thermal ALD of RuSi on Ru/Si-terminated CsCl-type RuSi(110) from Ru(C6H6)(chd), then SiH2Cl2, doses: 10 Pa for 2 s then 100 Pa for 10 s, with 5 s purges, chd: 1,3-cyclohexadiene | a mean-field microkinetic model on RPBE//rev-vdW-DF2 (worse than guessing on published processes) (remark: this model missed its lab check; growth from the precursor alone may be false; the model has no sink for the precursor's carbon, so any that stays limits growth; some by-products' volatility is assumed; no growth of RuSi; that may be false, as this functional puts deposition too far uphill) | net Ru growth per cycle (100 °C): 0.00 atoms/nm² | net Si growth per cycle (100 °C): 0.00 atoms/nm² | net Ru growth per cycle (200 °C): 0.00 atoms/nm² | net Si growth per cycle (200 °C): 0.00 atoms/nm² | net Ru growth per cycle (300 °C): 0.00 atoms/nm² | net Si growth per cycle (300 °C): 0.00 atoms/nm²
amorphous indium gallium oxide with an atomic In:Ga ratio of 1:2, Ga atom (bonded to 4 O at 1.82 to 1.87 Å) (the higher in coupling of 2 such), defect-free, quenched sample 2 | LAK on r²SCAN geometries (remark: such values missed their lab check; a learned potential made the glass) | quadrupole coupling C_Q of ⁷¹Ga: 12.7 MHz
180° domain wall on (010) in polar orthorhombic (Pca21) HfO2, with the tetragonal pattern reversed and the polar layers in register, which is locally Pbca, strained across the polar axis by 0% along a and -1.5% along b | r²SCAN+rVV10 (remark: not checked against measurements) | wall energy: -56.9 mJ/m² | barrier for the whole wall to move one step (with oxygen crossing the cation plane): 216.5 mJ/m² | change in polarization across the wall (with oxygen crossing the cation plane): 134.9 μC/cm² | expansion across the wall: -4 pm
H-terminated Si(100)-(2×1) (one H per dimer atom), etch step (*O)2(*SiH)SiH + HCl(g) → (*O)(*SiH)SiHCl + *OH (HCl breaking the Si-O back bond; O inserted in two of its back bonds), 1.18 nm² cell | transition-state theory on RPBE//r²SCAN+rVV10 (remark: r2SCAN+rVV10 missed its lab check on barriers) | log10 of the rate of crossing the barrier in s⁻¹ (from the gas at 1 Torr, per free site, 25 °C): -12.1 | log10 of the rate of crossing the barrier in s⁻¹ (from the gas at 1 Torr, per free site, 250 °C): -5.9 | log10 of the rate of crossing the barrier in s⁻¹ (from the gas at 1 Torr, per free site, 600 °C): -2.6
amorphous TiO2, reaction Ti-O + NH3 → Ti-NH2 + H-O of one molecule with one Ti-O bond, at one 1.82 Å bond picked as typical, with the attacked Ti bonded to 5 O, and the leaving O to 2 Ti at an angle of 146° to the bond, in the product | r²SCAN+rVV10 (remark: a learned potential made the glass; other bonds change too; the attacked bond doesn't fully break) | Bader charge of the attacked Ti: 2.30 e | Bader charge of the leaving O: -1.27 e | Bader charge of the molecule's N: -1.32 e | Bader charge of the transferred H: 0.65 e
MeOH adsorbed on α-cristobalite SiO2(101) with 2.4 OSiMe3 and 2.4 OH per nm², coverage 0.61 per nm², intact | r²SCAN+rVV10 (remark: one of several forms of this termination) | shortest hydrogen bond (O-H···O, from the surface's H to the acceptor): 1.71 Å | largest change in O-H bond length on adsorption: 0.008 Å | largest change in C-O bond length on adsorption: 0.007 Å | largest change in C-H bond length on adsorption: -0.006 Å
NbSi2 in P6222, randomly placed Nb atoms on Si sites, 3.2 per 100 lattice sites, or 5% of the Si sites | DFT (PBEsol) | density of states at the Fermi level: 0.41 states/(eV atom)
InGaZnO4 (amorphous, quench rate = 3 K/ps), O atom (bonded to 2 In and 1 Ga; 2.57 Å from the defect) at an O vacancy holding one H (charge -1; as H on metal; the missing O was bonded to 1 In and 2 Ga; nearest metals Ga at 1.6 Å, In at 1.6 Å, Ga at 2.2 Å, In at 3.1 Å and Ga at 3.6 Å) | LAK on r²SCAN geometries (remark: such values missed their lab check; a learned potential made the glass; metals trap two of the electrons, and in HSE06 such forms are almost never as stable as charge +1) | quadrupole coupling C_Q of ¹⁷O: 5.21 MHz